Computed values

As measured, unstrained HfB2 (P6/mmm) has a band gap of 0 eV (a metal, no gap).
Task: estimate the TM result for AlB2-type HfB2 (No. 191) (+3% strain applied along the [11-20] axis).
Answer: theoretical band gap 0.0 eV

Task: estimate the SevenNet-0 (machine-learned potential) result for AlW3Zr2 (No. 166).
Answer: bulk modulus 190 GPa

Task: estimate the PBEsol result for Nb2Hf2N3 (No. 44).
Answer: elastic Debye temperature 503.5 K

Q: What does HSE06 give for MnFeSn2 (Fm-3m)?
A: The theoretical band gap is 0.0 eV.

As measured, Ni3As2O8 (phase not stated) has a formation enthalpy of -1849.3 kJ/mol (298.15 K).
Task: estimate the PBEsol result for Ni3As2O8 (No. 2).
Answer: formation energy -0.9 eV/atom

Task: estimate the r2SCANh+SOC result for NbAg3S3Se (No. 160) (in the unit cell of Ag3VS3Se).
Answer: theoretical band gap 2.4 eV

Task: estimate the PBEsol result for AlZn2Cu3 (No. 65) (in the unit cell of Au3Zn2Al) (remark: without LO-TO splitting).
Answer: highest zone-center phonon 193 cm-1

Q: What does r²SCAN give for Pt2Ti2GeSi (No. 160)?
A: The volume is 17 Å³/atom.

Q: What does LDA give for AlPOTe2Se (No. 1)?
A: The hole mass (harmonic mean over directions) is 1.158 m_e.

Task: estimate the PBEsol result for Cd3Mg2Se5 (No. 8).
Answer: formation energy -0.8 eV/atom

Q: What does r2SCAN+D3(BJ) give for Sn3TeSe8 (R-3m) (+1.5% shear strain between [11-20] and [0001])?
A: The mean distance to the nearest neighbour is 2.723 Å, the shortest distance from Sn to its first shell of neighbours is 2.714 Å and the longest distance from Sn to its first shell of neighbours is 2.720 Å.

Q: What does SevenNet-0+D3(BJ) (machine-learned potential) give for GaIn2AsSb2 (No. 156) (+0.75% (0001) biaxial strain) (remark: without LO-TO splitting)?
A: The highest zone-center phonon is 200 cm-1.